First-principles data

SiH3CH3* decomposition to CH3* and SiH3* over the Si-terminated (210) facet of TiSi (lattice parameters ordered b < c < a) | optB88-vdW//rev-vdW-DF2 (remark: the same calculation in rev-vdW-DF2 missed its lab check) | Ea from the adsorbed reactant: 1.20 eV | ETS relative to the gas-phase reactant: 0.11 eV
gas-phase reaction NbMe5 + NH3 → NbMe4(NH2) + CH4 | CCSD(T)//PBE0-D3(BJ) (remark: not checked against measurements; the barrier from the reactants' complex may be much higher) | ΔH‡ (298 K), one step, relative to separated reactants: 42.0 kJ mol⁻¹
SiMe2Cl2 adsorbed on bare Ge(100), with buckled dimers (p(2×2)), coverage 0.78 per nm², intact | HSE06-D3//r2SCAN+rVV10 (remark: the same calculation in r2SCAN+rVV10 missed its lab check; at best metastable, as a reacted form is lower in r2SCAN+rVV10) | energy of adsorption, negative when adsorption is favorable: -0.70 eV
OH-terminated amorphous SiO2 (4.1 OH nm⁻²), reaction O-H* + InMe3 → O-InMe2* + CH4 (InMe3 = trimethylindium) at a full inhibitor layer of (dimethylamino)trimethylsilane (bound by SiMe3(NMe2) + H* → SiC3H9* + C2H7N; 2.8 per nm²), less one molecule per cell,, at a gas pressure of 10 Pa, in a 1.45 nm² simulation cell | transition-state theory on r2SCAN+rVV10 (remark: not checked against measurements; one patch of a glass that a learned potential made; the slab has a lower form; with estimated vibrations) | log10(net TOF / s⁻¹) at 150 °C, without competing reactions: -1.2 | log10(net TOF / s⁻¹) at 250 °C, without competing reactions: -1.3 | log10(net TOF / s⁻¹) at 350 °C, without competing reactions: -1.4